compound & system & functional & remark & quadrupole coupling eQVzz/h of ⁶⁹Ga [MHz] & net spin on the atom (in its Voronoi cell) [electrons] \\
\hline
GaN & oxygen–vacancy complex (O$_\text{N}$–V$_\text{Ga}$), charge +1, spin 3/2, about Cs symmetry, nucleus: Ga with 4 N at 1.93 to 1.94 Å, 1.94 Å from the atom with the most spin, mean of 2 alike & r2SCAN on HSE06 geometries & a state with opposed spins is lower; the ground state is unsure & 9.59 & -0.004 \\